Calculated properties

a shorted capacitor of wurtzite AlN (0001) between Al-ended CoAl(001) electrodes, 8 cation planes thick, CsCl-type CoAl strained to fit the film, abrupt single-domain model / HSE06 band edges on the r2SCAN+rVV10 line-up (remark: this method missed its lab check) / Schottky barrier for electrons ΦBn (P away from the contact): 1.84 eV / EC − EF at the interface that the polarisation points towards: 3.01 eV / hole barrier height for polarization directed away from the interface: 3.86 eV / φBp at the interface where P points from the film into the electrode: 2.69 eV
gas-phase reaction Hf(MeCp)Cl3 → Hf(MeCp)Cl2 + Cl / a collision-limit estimate on PBE0-D3(BJ) (remark: not checked against measurements) / maximum possible log10 k∞ at 200 °C, k∞ in s⁻¹: -36.2 / maximum possible log10 k∞ at 300 °C, k∞ in s⁻¹: -26.9 / maximum possible log10 k∞ at 400 °C, k∞ in s⁻¹: -20.4
HfO₂ (amorphous, 6.7 surface F per nm²), reaction F* + aniline → NHPh* + HF, in-plane cell area 1.19 nm², pressure of the gas 10 Pa / transition-state theory on rev-vdW-DF2//r2SCAN+rVV10 (remark: this method missed its lab check on sticking probabilities; includes a rearrangement of the surface; one patch of a glass that a learned potential made; the slab has a lower form) / Arrhenius activation energy at 250 °C, relative to the adsorbed state: 2.13 eV / common logarithm of the forward reaction rate coefficient (per second, from the adsorbed state) at 250 °C: -8.0
methylated amorphous SiO₂ with 2.8 Si-CH₃/nm² and 1.4 OH/nm² (model of SiOCH), reaction O-H* + Ru(acac)2(CO)2 → O-Ru(acac)(CO)2* + Hacac (Ru(acac)2(CO)2 = bis(acetylacetonato)dicarbonylruthenium) at a full inhibitor layer of bis(dimethylamino)dimethylsilane (bound by SiMe2(NMe2)2 + H* → SiC4H12N* + C2H7N; 0.7 per nm²), in-plane cell area 1.45 nm², pressure of the gas 10 Pa / transition-state theory on rev-vdW-DF2//r2SCAN+rVV10 (remark: not checked against measurements; from a constrained structure, not a true saddle; one patch of a glass that a learned potential made; the slab may have a lower form; with estimated vibrations) / Arrhenius activation energy at 250 °C, relative to the adsorbed state: 1.39 eV / common logarithm of the forward reaction rate coefficient (per second, from the adsorbed state) at 250 °C: -1.7 / decadic logarithm of the reverse reaction rate constant, k in s⁻¹, at 250 °C: 10.3 / log10 of the reaction probability per impingement at T = 250 °C: -15.6
wurtzite GaN with Zn on 16.7% of the cation sites and Ta on 8.33% of the cation sites, stress-free, one quasi-random Ga36Zn8Ta4N48 cell / r2SCAN+rVV10 (remark: not checked against measurements) / a lattice parameter: 3.214 Å / c-axis lattice parameter: 5.204 Å
aqueous cleavage of the Si-H bond of Si(OSiH3)3-H (a cluster model of silicon's native oxide) by water, associative route in pure H₂O, 3 explicit waters in addition to the reactants / ωB97M-V/SMD//B3LYP-D4 (remark: this method missed its lab check) / ΔEel(separated reactants → reactant complex): -27.5 kJ/mol / electronic energy of the first saddle point (Si–O bond making with 2 H transfers) relative to the separated-reactant asymptote: 31.9 kJ/mol / electronic energy of the adduct intermediate relative to the separated reactants: 20.3 kJ/mol / electronic energy of the second transition state (Si–H bond breaking with hydrogen transfer) with respect to the isolated reactants: 58.0 kJ/mol / ΔE_elec of the product complex vs. separated reactants: -92.7 kJ/mol
the gas-phase reaction Al(CH3CH(CH3)O)I2 → Al(CH3CH(CH3)O)I + I / optB88-vdW//PBE0-D3(BJ) (remark: not checked against measurements) / molar reaction enthalpy at 298 K: 311.2 kJ/mol
platinum [Fm3̄m], isolated 4.07 nm thick (111) slab, [101̄] transport, 18 ML slab, 300 K / RPBE on rescaled PBEsol geometries (remark: not checked against measurements) / ballistic conductance per unit width for a Fermi level shift of -0.2 eV: 95.0 G₀/nm / ballistic conductance per unit width for a Fermi level shift of -0.1 eV: 99.7 G₀/nm / ballistic conductance per unit width for a Fermi level shift of +0.1 eV: 78.6 G₀/nm / ballistic conductance per unit width for a Fermi level shift of +0.2 eV: 66.1 G₀/nm
vacancy-compensated Sc-doped zinc-blende ZnO (Sc on 4.17% and vacancies on 2.08% of cation sites), fully relaxed, single Zn₄₅Sc₂O₄₈ SQS / r2SCAN+rVV10 / Zn effective coordination number: 4.0 / mean bond length at Zn sites: 1.965 Å / Sc effective coordination number: 3.9 / mean bond length at Sc sites: 1.979 Å / O effective coordination number: 3.9 / mean bond length at O sites: 1.966 Å
hydrogenated amorphous silicon carbonitride (SiCN:H) with 39% H (modelled as Si36N22C28H54), reaction Si-C + H2 → Si-H + H-C of one molecule with one Si-C bond, at one 1.92 Å bond picked as typical, with the attacked Si bonded to 2 N and 2 C, and the leaving C to 4 Si at angles of 98°, 106° and 108° to the bond / r2SCAN+rVV10 (remark: the glass is a bond-switching model; other bonds change too) / change in zero-point energy from the isolated gas molecule and empty glass to the transition state: 0.16 eV
wz-AlN with Hf and compensating vacancies on 6.25% and 2.08% of the cation lattice sites, respectively, (0001)-oriented film at -1% biaxial strain, single Al₄₄Hf₃N₄₈ special quasirandom structure, monodomain / r²SCAN (remark: the same calculation in r2SCAN+rVV10 missed its lab check) / out-of-plane d33,f of a substrate-clamped film: 4.01 pm/V
otherwise H-terminated Ge(001)-(2×1), reaction Si2H6(g) → Si2H5* + H* (dissociative adsorption; Si2H5 goes to the Ge atom and H to the Sn atom) at the two atoms of one dimer (bare Ge and bare Sn), surface supercell of 2.56 nm² / r2SCAN+rVV10 (remark: this method missed its lab check on barriers; a lower path may exist) / transition-state energy relative to the adsorbed state: 0.79 eV / TS energy vs. separated reactants: 0.33 eV / ΔE‡_rev: 1.70 eV / overall reaction barrier, maximum energy rise from any state to a subsequent state: 0.79 eV